Calculated properties

formula & space group & system & functional & remark & electron affinity [eV] & experiment \\
\hline
Fr2SnI4 & I4/mmm & (100) surface, 12.3 Å film & SCAN+rVV10 & - & 3.39 & - \\
(001)-oriented tetragonal Al₂MoO₆ surface & P4₂/mnm & 8.6 Å thick film & r²SCAN & - & 3.74 & - \\
(100)-oriented monoclinic BaO₄ surface & C2/c & 4.9 Å thick film & mBEEF & - & 4.64 & - \\
RbNa5As2 & Immm & (010) surface, 4.5 Å film & sX-LDA & - & 2.34 & - \\
(101̄1)-oriented trigonal SrCu₂Se₂ surface & P3̄m1 & 9.5 Å thick film & GGA-PBEsol & - & 2.88 & - \\
Hf2ZrTiS8 & Pm & sheet, 2 layers & rev-vdW-DF2 & - & 5.79 & - \\
(112̄0)-oriented trigonal ordered In₀.₅Ga₀.₅P₀.₂₅Sb₀.₇₅ surface & P3m1 & 10.8 Å thick film & GGA-PBEsol & - & 3.93 & - \\
Cd4SnSe5 & I4/mmm & (100) surface, 8.0 Å film & GGA-PBEsol & - & 4.24 & - \\
RbHgTlCl6 & P312 & (11-20) surface, 3.4 Å film & HSE & - & 4.01 & - \\
(100)-oriented tetragonal LiCdPSe₄ surface & I4̄ & 9.3 Å thick film & DFT-LDA & - & 3.93 & - \\
hexagonal PtS₂ (platinum(IV) sulfide) & P6₃mc & isolated sheet, 2-layer & sX-LDA & doubtful & 5.08 & - \\
Mg2CdHgTe4 & P3m1 & (11-20) surface, 6.9 Å film & r²SCAN & - & 3.51 & - \\
(010)-oriented monoclinic Ba₃MoO₆ surface & C2/m & 6.0 Å thick film & GGA-PBEsol & - & 1.71 & - \\
monoclinic ZrS₂ (zirconium(IV) sulfide) & P2₁/m & (100)-oriented surface, 4.8 Å thick film & optB88-vdW & - & 5.23 & - \\
orthorhombic BaMgF₄ (barium magnesium fluoride) & Cmcm & (010)-oriented surface, 7.2 Å thick film & r²SCAN & - & 1.07 & - \\
ZnWO4 & - & (001) film, about 8 Å thick ({101} on the underlying tetragonal axes), with S for the outermost O & r²SCAN & - & 5.54 & - \\
altaite (lead(II) telluride) & - & (110)-oriented surface, 13.7 Å thick film & GGA-PBEsol & - & 4.05 & PbTe (Fm-3m): electron affinity 4.7 eV \\
(101)-oriented tetragonal ordered Ge₀.₂Si₀.₈ surface & I4₁/amd & 11.5-Å-thick slab passivated with hydrogen & GGA-PBEsol & - & 3.73 & - \\
NaAlP₂Se₆ & - & isolated sheet & rev-vdW-DF2 & - & 4.13 & - \\
(010)-oriented monoclinic ordered Cd₀.₇₅Hg₀.₂₅Se₀.₂₅Te₀.₇₅ surface & Cm & 11.3 Å thick film & r²SCAN & - & 4.24 & - \\
(100)-oriented tetragonal Cs₂MgSnTe₄ surface & I4̄2m & 4.5 Å thick film & r²SCAN & - & 3.50 & - \\
In2PAs & Pmc21 & (010) surface, 14.6 Å film & HSE & - & 3.99 & - \\
tetragonal AlSb (aluminum antimonide) & P4₂/mnm & (001)-oriented surface, 10.9 Å thick film & r²SCAN+D3(BJ) & - & 4.03 & AlSb (F-43m): electron affinity 3.64 eV \\
(101)-oriented tetragonal Cs₂TeI₄ surface & I4/mmm & 19.3 Å thick film & r²SCAN & - & 3.29 & - \\
(001)-oriented rock-salt cadmium(II) oxide surface & - & 21.2 Å thick film & HSE & doubtful: this k-mesh is coarse for a metal & 4.62 & - \\
(010)-oriented orthorhombic Ag₂GeTe₃ surface & Cmc2₁ & 7.6 Å thick film & PBEsol+D3(BJ) & - & 4.43 & - \\
α-TeO2 & P41212 & (101) surface, 8.1 Å film & HSE & - & 3.34 & - \\
(100)-oriented tetragonal CaPdBN surface & P4/nmm & 9.3 Å thick film & HSE & - & 2.83 & - \\
(101̄0)-oriented trigonal Cs₂ThI₆ surface & P3̄m1 & 21.7 Å thick film & SOGGA & - & 2.38 & - \\
monoclinic NbTeSeI₂ & C2/m & isolated sheet, 2-layer & r²SCAN & - & 3.93 & - \\
(010)-oriented orthorhombic InAl₂AsSb₂ surface & Imm2 & 6.5 Å thick film & r²SCAN & - & 4.87 & - \\
(110)-oriented tetragonal K₄AgCl₅ surface & I4 & 13.5 Å thick film & PBEsol+D3(BJ) & - & 1.42 & - \\